Computed values

The reaction OH* + MeOH → OMe* + H2O (surface group's replacement) on hydroxylated bixbyite Y$_{2}$O$_{3}$ (111) bearing 3.1 bridging OH/nm² (cell area 1.94 nm²) was studied in r²SCAN+rVV10, where its TS bond length of the new H-O bond equals 1.29 angstrom, its TS bond length of the new Y-O bond equals 2.41 angstrom, its saddle-point distance R(O···H) of the bond broken in the reaction equals 1.12 angstrom, its Y-O distance at the transition state (a bond that the reaction breaks, shortest of 3) equals 2.35 Å and its Y-O distance at the transition state (a bond that the reaction breaks, longest of 3) equals 3.75 Å.

Within r²SCAN+rVV10, the reaction O-H* + Ni(acac)2 → O-Ni(acac)* + Hacac (first ligand exchange) on hydroxylated α-Al$_{2}$O$_{3}$(0001) with 15.3 bridging OH/nm² (1.37 nm² supercell) is found to have a d(H–O) at the TS (bond formed) of 1.00 angstrom, a d(Ni–O) at the TS (bond formed) of 2.07 angstrom, a R(O-H) in the transition-state geometry, bond broken of 1.86 angstrom, a TS bond length of the shorter of the two Ni–O bonds that are cleaved of 2.02 angstrom, a TS bond length of the longer of the two Ni–O bonds that are cleaved of 3.25 angstrom and a lower bound on the TS imaginary frequency of 55 cm^-1.